1. dimerized Si₀.₅Ge₀.₅(100) (2×1) precovered with one H per dimer atom and loaded with an additional 0.8 HCl per nm², recoil ejection of H from the surface, single trajectory, H bonded to 1 surface Ge atom and 0.41 Å lower than the highest atom, given 3.327 eV of kinetic energy along the outward normal, 1.22 nm² supercell, T = 0 K: r2SCAN molecular dynamics rise of the H (at 2.26 fs) 0.53 Å, rise of the H (at 5.26 fs) 1.05 Å, rise of the H (at 9.74 fs) 1.56 Å, rise of the H (at 16.1 fs) 2.06 Å